First-principles data

Compound  Space group  Case  Functional  Remark  Calculated energy band gap [eV]  experimental value
InK3H2F4  C2/m  -  B3PW91  -  6.9  -
CaBa4O5  I4/m  cell parameters taken from Sr4CaO5  PBEsol+D3  -  1.8  -
Wadsley–Roth WNb12O33  -  -1% equibiaxial strain in (100)  AK13  -  2.6  -
SnNbS2Se2  P-3m1  -  optB86b-vdW  -  0.0  -
In2HgSc  P4/mmm  -  DFT (r2SCAN)  -  0.0  -
C6H6IP  P2_1/m  under an applied pressure of 2 GPa  RS-DDH  -  4.0  -
KHBr2  I4/mcm  +1.5% shear strain between [001] and [100]  hybrid DFT (HSE06)  -  5.6  -
SrPt2Zn3  C2/m  -  DFT-PBEsol  -  0.0  -
hexagonal hafnium diboride  -  +2% [1-100] uniaxial strain  hybrid DFT (HSE06)  -  0.0  unstrained HfB2 (P6/mmm): band gap 0 eV (a metal, no gap)
ZnLuPO  R-3m  -2.4% [0001] uniaxial strain  hybrid DFT (HSE06)  -  2.0  -
lanthanum yttrium oxide (LaYO3)  R-3  +1.5% equibiaxial strain in (11-20)  DFT (r2SCAN)  -  4.5  -
Al5GaInP7  R3m  +1% equibiaxial strain in (0001)  hybrid DFT (HSE06)  -  1.9  -
SrCaSc4O8  Amm2  -  M06-SX  -  5.0  -
Zn6Si2NF  Fm-3m  -  hybrid DFT (HSE06)  -  0.0  -
Ni4Co  I4/mmm  cell parameters taken from RhNi4  HSE12s  -  0.0  -
GaFeInF6  C2  AFM ↑↓↑↓  DFT (r2SCAN)  -  1.2  -
Ag4Pd3Sr2  Fmmm  -  HSE12  -  0.0  -
Sc8Si  I4/mmm  -  DFT (r2SCAN)  -  0.0  -
Yb3AgK2S6  C2/m  -  DFT-PBEsol  doubtful: a missing or small moment may come from starting with too little spin, or none  0.0  -
VTiHfS6  P312  -  r2SCAN+D3(BJ)  -  0.0  -
Hg4S3Se  P3m1  -  hybrid DFT (HSE06)  -  0.0  -
AlIn2PAs2  Pm  cell parameters taken from In2GaPAs2  r2SCAN+rVV10  -  0.9  -
CsKNaAs  P-3m1  -  r2SCAN0  -  1.7  -
In7P2As3Sb2  R3m  +1.5% [0001] uniaxial strain  DFT (r2SCAN)  -  0.0  -